DFT results

| Compound | Symmetry | System | Method | Remark | Result | observed |
|---|---|---|---|---|---|---|
| WC-type niobium nitride | - | - | LDA | - | density of states within about 0.2 eV of the Fermi level 0.121 states/eV per atom | - |
| TaReS₃Te | P3m1 | - | LDA (VWN) | - | density of states within about 0.2 eV of the Fermi level 0.744 states/eV per atom | - |
| rock-salt SiC | Fm-3m | - | PBE | - | density of states within about 0.2 eV of the Fermi level 0.152 states/eV per atom; mean Fermi velocity 4.975 10⁵ m/s; shear modulus (Hill average) 197.7 GPa; Young's modulus (Hill average) 462.8 GPa; elastic constant C11 380.9 GPa; elastic constant C12 160.6 GPa | SiC (4-layer polytype, P63mc): Young's modulus 434 GPa (ceramic, mixed 4H/6H, powder with 0.98 wt% O, 3.12 g/cm3); SiC (α, P63mc): shear modulus 171 GPa |
| MgAg₅Cd₄ | P4/mmm | -3% equibiaxial strain in (110) | PBE | - | density of states within about 0.2 eV of the Fermi level 0.242 states/eV per atom | - |
| FeNi5 | P-3m1 | +1.2% uniaxial strain along [0001] | PBE | - | density of states within about 0.2 eV of the Fermi level 1.375 states/eV per atom; spin polarisation near the Fermi level -74.46 %; largest spin moment on one atom 2.528 μB; energy relative to the unstrained cell 1.430 meV/atom; uniaxial stress, positive in tension 3.709 GPa | - |
| VSnS₄ | Cmmm | at a pressure of 2 GPa | LDA | - | density of states within about 0.2 eV of the Fermi level 0.470 states/eV per atom; spin polarisation near the Fermi level 51.41 %; largest spin moment on one atom 0.857 μB | - |
| MoReS2Te2 | P-6m2 | - | r2SCAN+rVV10 | - | density of states within about 0.2 eV of the Fermi level 0.277 states/eV per atom | - |
| CaCu5-type YCu5 | P6/mmm | on the lattice of CaCu5 | PBEsol | - | density of states within about 0.2 eV of the Fermi level 0.574 states/eV per atom | - |
| MnFe₇ | P2/m | (001) in-plane biaxial strain of +3%, no out-of-plane cell relaxation | PBE | - | density of states within about 0.2 eV of the Fermi level 0.907 states/eV per atom; spin polarisation near the Fermi level 34.48 %; largest spin moment on one atom 2.454 μB; mean in-plane stress, positive in tension 11.62 GPa | - |
| GeSb2Se4 | R-3m | - | PBEsol | doubtful | density of states within about 0.2 eV of the Fermi level 0.351 states/eV per atom | - |
| NaCl-type lanthanum antimonide | - | +1.5% equibiaxial strain in (001) | PBE | doubtful | density of states within about 0.2 eV of the Fermi level 0.130 states/eV per atom | - |
| ZrTiSiGe | Pmm2 | - | PBEsol | - | density of states within about 0.2 eV of the Fermi level 0.413 states/eV per atom | - |